HfF4 surface with (100) orientation, ligand transfer F* + TiCl4 → Cl* + TiFCl3, which hands Cl to a top Hf atom (originally bonded to 6 F), surface unit cell of 1.52 nm² | r²SCAN+rVV10 (remark: the saddle may be that of another motion) | interatomic Cl-Hf distance in the activated complex (bond made by the reaction): 2.33 Å | interatomic Ti-F distance in the activated complex (bond made by the reaction): 1.91 Å | interatomic Ti-Cl distance in the activated complex (bond cleaved by the reaction): 3.82 Å | interatomic F-Hf distance in the activated complex (bond cleaved by the reaction): 2.18 Å | ν_imag of the transition state (lower bound): 64 cm-1